- anatase TiO2 [I41/amd], substitutional N impurity at the O site (N_O), charge +2, spin 1/2, about Cs symmetry, nucleus: Ti with 5 O at 1.84 to 1.96 Å and 1 N at 2.08 Å, 2.08 Å from the atom with the most spin: DD-PBE0 on HSE06 geometries (remark: this charge is never the stable one) isotropic ⁴⁷Ti hyperfine coupling a 2.39 MHz, axial ⁴⁷Ti hyperfine coupling b (A∥ = a + 2b) 0.20 MHz, quadrupole coupling eQVzz/h of ⁴⁷Ti 35.6 MHz, net spin on the atom (in its Voronoi cell) -0.006 electrons